Computed values

[DFT (r2SCAN)] Sc3Rh2In3 (P-62m), Zn substituting for In, 1 in 9: density of states within about 0.4 eV of the Fermi level = 0.585 states/eV per atom
[DFT-LDA] Sr2CuNiGeSi (Pmm2): density of states within about 0.4 eV of the Fermi level = 0.581 states/eV per atom
[DFT (PBEsol)] Sr4SbAs (P4/mmm), Y on the Sr site (Y_Sr), site fraction 1/16 (remark: doubtful: the average over energy may be far from the value at the Fermi level itself, and can even change the other way): density of states within about 0.4 eV of the Fermi level = 0.616 states/eV per atom
[r²SCAN+rVV10] CaNiIn4 (Cmcm): density of states within about 0.4 eV of the Fermi level = 0.361 states/eV per atom